{"formula": "Lu3GdS6", "sg": "P21/m", "xc": "hybrid DFT (HSE06)", "calculated energy band gap [eV]": 1.77}
{"formula": "OsK4O6", "sg": "R-3c", "xc": "hybrid DFT (HSE06)", "calculated minimum direct energy gap [eV]": 2.81, "calculated E_g^SOC [eV]": 2.62, "calculated minimum direct band gap with spin-orbit coupling [eV]": 2.66}